Simulation summary

Zn2VO4 in #227
functional: PET-OMat-S (machine-learned potential)
cell volume per atom: 11 Å³ per atom

Y3RuZn2 in P4/mmm
functional: r²SCAN+rVV10
cell volume per atom: 21 Å³ per atom

NaSrCdBi in #216
functional: HSEsol
cell volume per atom: 30 Å³ per atom

WAgNi4 in F-43m
functional: r²SCAN+rVV10
cell volume per atom: 12 Å³ per atom